When neutral V_In (site 5 of 7) in ordered In₀.₈₇₅Ga₀.₁₂₅As₀.₁₂₅Sb₀.₈₇₅ in P1 (calculated in a cell of 48 atoms) is calculated with DFT (PBEsol), the mean outward shift of the defect site's first shell of neighbours is -0.322 Å and the largest shift of a host atom is 0.858 Å. When a neutral Mg-on-Ta antisite in Mg3TaIr4 in P4/mmm (32-atom cell) is calculated with DFT (r2SCAN), the mean outward shift of the defect site's first shell of neighbours is 0.037 Å and the largest shift of a host atom is 0.048 Å.